First-principles data

KAcSnPbSe4 [I-4m2, no. 119]
functional: DFT-r2SCAN
remark: doubtful: the cell and its end members may not have kept one structure
E_mix (ref. KAcPb2Se4 and KAcSn2Se4, both I4/mmm): 0.528 meV/atom